- wurtzite AlN, Zr atom occupying an Al lattice site neighboring an Al-site vacancy (Zr_Al–V_Al), charge +1, spin 3/2, about Cs symmetry, nucleus: Al with 4 N at 1.85 to 1.89 Å, 3.83 Å from the atom with the most spin, mean of 2 alike: HSE06 (remark: the ground state is unsure) ²⁷Al CQ -6.07 MHz, η 0.38, spin density integrated over the atom's Voronoi cell 0.000 electrons, atomic s spin population ρs (PAW sphere) -0.003 electrons, p contribution to the site's PAW-sphere spin magnetisation -0.004 electrons, d contribution to the site's PAW-sphere spin magnetisation 0.004 electrons